According to r2SCAN+rVV10, rocksalt-structured GaN with 12.5% of its cation sites taken by Mg and 4.17% by W (stress-free, one quasi-random Ga40Mg6W2N48 cell) (remark: this method missed its lab check) has an energy above the wurtzite phase of 620.9 meV per formula unit.
At the PBEsol level, (Li, B) co-doped layered hexagonal ZnO with 4.17% Li and 4.17% B on the cation sites, layers held flat (stress-free, one quasi-random Zn44Li2B2O48 cell) (remark: not checked against measurements) shows an energy above the wurtzite phase of 132.0 meV per formula unit.